{"formula": "InGa7Se5S3", "sg": "P3m1, no. 156", "case": "under 1.5 GPa", "xc": "rev-vdW-DF2", "directionally averaged hole effective mass (harmonic mean) [m_e]": 0.230}
{"formula": "Be2Zn3S5", "sg": "R3m", "xc": "HSE06", "computed minimum direct band gap [eV]": 4.048, "directionally averaged hole effective mass (harmonic mean) [m_e]": 0.499}
{"formula": "S2As2O9", "sg": "P21/c, no. 14", "case": "under 1 GPa", "xc": "optB88-vdW", "remark": "doubtful: the result may have an error that comes from the set-up or the analysis", "CBM effective mass [m_e]": 1.66}
{"formula": "ZrTaMo4", "sg": "Cmmm", "case": "+3.6% shear strain between [010] and [001]", "xc": "WC", "mean density of states in a window of roughly ±0.2 eV centred on EF [states/eV per atom]": 0.548}